{"formula": "hydrogen at an interstitial site near the junction of orthorhombic-phase Hf0.5Zr0.5O2(100) and amorphous SiO2", "case": "distance to interface 1 = 1.8 Å, in a-SiO2, CN(O) = 1 at q = +1, CN(Si) = 1 at q = -1", "xc": "r2SCAN meta-GGA", "remark": "one site in one model; shallow levels aren't counted", "stable charge with the Fermi level at the VBM of orthorhombic Hf0.5Zr0.5O2 [e]": 1, "stable charge with the Fermi level at the CBM of orthorhombic Hf0.5Zr0.5O2 [e]": -1}